Formula	System	Method	Remark	⟨ε_∞⟩
Hf0.5Zr0.5O2:Dy (12.5 cat%) in the monoclinic P21/c phase with compensating V_O on 3.12% of sites	stress-free, one quasi-random Hf14Zr14Dy4O62 cell	r²SCAN+rVV10	not checked against measurements	4.60